{"formula": "Ag2MgSiS4", "sg": "Pc, monoclinic", "xc": "HSE06", "calculated smallest direct band-gap energy Eg,dir [eV]": 3.25, "calculated energy gap including spin-orbit interaction [eV]": 3.13}
{"formula": "K2SiTe5", "sg": "I4/mcm", "xc": "r2SCAN", "calculated smallest direct band-gap energy Eg,dir [eV]": 0.88}
{"formula": "KGaSb4", "sg": "Pnma, orthorhombic", "xc": "HSE06", "calculated smallest direct band-gap energy Eg,dir [eV]": 0.76, "calculated energy gap including spin-orbit interaction [eV]": 0.67}
{"formula": "scheelite-type barium molybdate(VI)", "sg": "I4_1/a, tetragonal", "xc": "r2SCANh", "calculated smallest direct band-gap energy Eg,dir [eV]": 5.44, "density ρ [g/cm³]": 4.93, "signed distance to the hull of all other phases (positive above) [meV per atom]": -119, "experimental value": "optical gap 4.47 eV (scheelite, powder, ball-milled 30 min at 850 rpm, crystallite size 27 nm, UV-Vis absorption), density 4.975 g/cm³ (scheelite)"}
{"formula": "Ba2AsBr", "sg": "R-3m, rhombohedral", "xc": "HSE06", "calculated smallest direct band-gap energy Eg,dir [eV]": 1.85, "calculated energy gap including spin-orbit interaction [eV]": 1.80}
{"formula": "Cu2HgO4", "sg": "I4_1/a, tetragonal", "xc": "r2SCAN", "calculated smallest direct band-gap energy Eg,dir [eV]": 0.52, "calculated energy gap including spin-orbit interaction [eV]": 0.44}
{"formula": "CaGe2B2O8", "sg": "Pnma, orthorhombic", "xc": "HSE06", "calculated smallest direct band-gap energy Eg,dir [eV]": 6.06, "calculated energy gap including spin-orbit interaction [eV]": 6.06}
{"formula": "arsenolite (arsenious oxide)", "sg": "Fd-3m, cubic", "xc": "r2SCAN+rVV10", "calculated smallest direct band-gap energy Eg,dir [eV]": 4.58, "experimental value": "band gap 4.0 eV (senarmontite type)"}
{"formula": "CaTiGeO5", "sg": "C2/c, monoclinic", "xc": "HSE06", "calculated smallest direct band-gap energy Eg,dir [eV]": 4.53, "calculated energy gap including spin-orbit interaction [eV]": 4.48}
{"formula": "Ca4Fe2O7", "sg": "Cmce, orthorhombic", "xc": "r2SCAN", "calculated smallest direct band-gap energy Eg,dir [eV]": 1.81}
{"formula": "SrIn2P2", "sg": "P63/mmc", "xc": "HSE06", "calculated smallest direct band-gap energy Eg,dir [eV]": 0.97, "density ρ [g/cm³]": 4.79, "signed distance to the hull of all other phases (positive above) [meV per atom]": -61}
{"formula": "perovskite lanthanum yttriate", "xc": "r2SCAN", "calculated smallest direct band-gap energy Eg,dir [eV]": 5.01}